Computed values

interstitial H near the HfSiO$_{4}$/Si(001) interface (0.2 Å into the amorphous HfSiO4 from interface 2, the lower (001) face of Si against HfSiO4, bonded to 1 O at charge +1, bonded to 1 Si at charge -1) was studied in HISS (remark: one site in one model; its depth differs with its charge; the same calculation in HSE06 missed its lab check), where its ε(+1/0) − E$_{VBM}$, Si equals 0.72 eV.
Within ωB97M-V//r²SCAN+rVV10, MoF6 adsorbed on bare hexagonal La2O3(0001) (coverage 0.83 per nm², reacted: split into MoOF5 (with O from the surface, on La) and F (on La), 1 Mo-F bond opened) (remark: not checked against measurements; other products may be lower) is found to have an adsorption energy of the reacted state relative to the gas-phase molecule (negative if exothermic) of -4.30 eV.
Mg at the Σ19 (116)[1-10] symmetric tilt grain boundary in bcc Mo (one solute atom per 0.61 nm²) was studied in RPBE (remark: the same calculation in r2SCAN missed its lab check), where its ΔE$_{seg}$ for the most stable segregation site, bulk Mo substitutional reference (negative = attractive) equals -0.94 eV.
Within PBEsol on HSE06 geometries, the W–F complex (WHf–FO) in ordered Hf$_{0.5}$Zr$_{0.5}$O$_{2}$ (space group Pc) (polar orthorhombic phase, Hf and Zr in alternate (001) planes, charge -1, spin 1, on the O site with 2 Hf and 1 Zr at a mean 2.11 Å, about C1 symmetry, nucleus: Zr with 7 O at 2.04 to 2.28 Å, 3.39 Å from the atom with the most spin) is found to have a net unpaired spin inside the atomic Voronoi polyhedron of 0.017 electrons.
Within PBEsol ΔSCF on r²SCAN+rVV10 geometries, a Cl atom (bonded to Ga; one of 3 alike) of intact adsorbed GaCl3 on α-quartz SiO$_{2}$(0001) with a geminal silanol density of 9.7 nm⁻² (coverage 0.70 per nm²) (remark: its lab check passed, but had no case like this) is found to have a Cl 2p3/2 BE (vs. E$_{vac}$ of the adsorbate-free surface, one-point calibration to experiment) of 204.72 eV.
Within binary-encounter-Bethe (BEB) theory on G0W0 levels//ωB97X-D3(BJ), gaseous SiEtF2 (name: ethyldifluorosilicon) (remark: not checked against measurements) is found to have an electron-impact TICS at 10 eV of 0.0838 Å², an electron-impact TICS at 12 eV of 0.260 Å², an electron-impact TICS at 15 eV of 0.863 Å², an electron-impact TICS at 20 eV of 2.90 Å², an electron-impact TICS at 30 eV of 6.41 Å² and an electron-impact TICS at 50 eV of 9.59 Å².
the HCOOH* → CHOH* + O* step on the (111) facet of Ir precovered with 1.9 hfac per nm² (1.61 nm² cell, hfac: hexafluoroacetylacetonate) was studied in r²SCAN+rVV10//rev-vdW-DF2 (remark: not checked against measurements), where its surface reaction energy ΔE, each adsorbate in its own cell equals 0.07 eV.
Within HSE06 on r²SCAN geometries, an O atom (bonded to 1 In and 3 Zn; 3.33 Å from the defect) at interstitial H (charge -1; as H on metal; nearest metals Ga at 1.8 Å, In at 1.9 Å, Ga at 2.6 Å, In at 2.8 Å and Zn at 3.5 Å) in amorphous InGaZnO4 (cooled at 3 K/ps) (remark: such values missed their lab check; a learned potential made the glass; usually not the lowest form at this charge; includes a lasting rearrangement of the glass) is found to have a ¹⁷O QCC (C_Q) of -3.52 MHz.